{"formula": "CoPd6Cu", "sg": "C2/m", "xc": "r2SCAN meta-GGA", "computed bandgap [eV]": 0.00}
{"formula": "monoclinic Ga2AgBa2", "sg": "C2/m", "xc": "r2SCAN meta-GGA", "computed bandgap [eV]": 0.00}